formula  symmetry  system  method  remark  result  experiment
Mg2AsP7  P1  -  r²SCAN+rVV10  doubtful: it includes the strain energy of another functional's geometry  energy of mixing ΔE_mix (reference states: MgP₄ and MgAs₄, both in space group P21/c) 11.67 meV atom⁻¹  -
monoclinic Pt₂Pd₂Sn  C2/m, No. 12  -  TM  -  calculated E_gap 0.0 eV  -
CsAgTeS3  P21/c  -  PET-OMat-S (machine-learned potential)  -  formation enthalpy -0.4 eV per atom  -
EuRu2As2  I4/mmm  (101) surface, 7.7 Å film  PBEsol  -  γ_surf 1.6 J m-2  -
monoclinic In₆TeSeF₁₄  Cm, No. 8  -  rev-vdW-DF2  -  average distance between Se and its 3 nearest neighbours 2.619 Å; average distance between Te and its 3 nearest neighbours 2.796 Å  -
monoclinic Sr₂YTaO₆  P2₁/c, No. 14  -  BEEF-vdW  doubtful: it includes the strain energy of another functional's geometry  formation enthalpy -3.3 eV per atom  -
(112̄0) hexagonal TiCuAl surface  P6̄m2, No. 187  t_film = 10.5 Å  PBEsol  -  γ_surf 2.0 J m-2  -
antifluorite Mg₂Ge  Fm3̄m, No. 225  -  r2SCAN  -  lattice constant a 6.355 Å; density 3.138 g/cm3; ⟨dNN⟩ 2.752 Å; separation of the closest pair of atoms 2.752 Å  a = 6.39 Å, density = 3.08 g/cm³ (antifluorite)
rhombohedral MgCd₃SeTe₃  R3m, No. 160  neutral Te-site vacancy (site 2 of 3), 32-atom host supercell  DD-r²SCANH  -  calculated largest spacing between adjacent energy levels near the Fermi level 1.979 eV; calculated E_LUMO − E_HOMO 1.979 eV  -
tetragonal WPt₉Cu₂  P4/mmm, No. 123  Co replacing Cu, substitution level 1/8  r²SCAN+rVV10  doubtful  net spin magnetic moment per cell 3.564 Bohr magnetons  -
SrPd2Ga3  P6/mmm  Zr substituting for Sr, 25% Zr  r²SCAN+SOC  -  density of states within about 0.4 eV of the Fermi energy 0.444 states/eV per atom  -
triclinic CsSnGaF₆  P1, No. 1  neutral F-site vacancy (site 2 of 6), 27-atom host supercell  HISS  doubtful: differences from other cells or methods may come from unequal k-meshes, smearings or other settings  largest single-site spin moment (m_max) 0.206 Bohr magnetons  -
SrMg6Al2  P4/mmm  neutral Sr-on-Mg antisite (site 1 of 3), 72-atom cell  HISS  -  density of states within about 0.4 eV of the Fermi energy 0.356 states/eV per atom  -
FePd2Cu  P4/mmm  (110) surface, 5.8 Å film  HSE06  -  magnetic moment per atom 1.0 Bohr magnetons per atom  -
rhombohedral In₅NP₃As  R3m, No. 160  -  WC  doubtful: it includes the strain energy of another functional's geometry  formation enthalpy -0.1 eV per atom  -
CoCu2Al4  C2/m  Au substituting for Cu, 1 in 10  BEEF-vdW  -  density of states within about 0.4 eV of the Fermi energy 0.538 states/eV per atom  -
monoclinic CaMg₅La₂  C2/m, No. 12  neutral La-site vacancy, 32-atom host supercell, chemical potentials taken from the elemental phases  rMS-RPBEl  doubtful: it includes the strain energy of another functional's geometry  formation energy 1.7 eV  -
monoclinic Co₄Pd₃Pt₂Ni₄  Cm, No. 8  -  PET-OMat-S (machine-learned potential)  -  K0 176 GPa  -
HfZr4C5  C2/m  neutral O interstitial, 30-atom cell, from the pure elements  r2SCAN  -  formation energy 0.5 eV  -
BeZnSe2  Pmn21  -  HSE06  -  formation enthalpy -0.9 eV per atom  -
(112̄0) rhombohedral BeHgZn₂S₄ surface  R3m, No. 160  t_film = 7.5 Å  MACE-MPA-0 (machine-learned potential)  -  γ_surf 0.2 J m-2  -
Pb4S2TeSe  -  sheet  PBEsol  -  effective mass of electrons 0.16 m_e  -
β-Nb₂C  -  Ti replacing Nb, substitution level 1/18  LDA  doubtful: it includes the strain energy of another functional's geometry  substitution energy -0.1 eV  -
tetragonal CsMg₄Bi₃  P4/mmm, No. 123  Zn replacing Mg, substitution level 1/16  vdW-DF  doubtful: it includes the strain energy of another functional's geometry  substitution energy 0.8 eV  -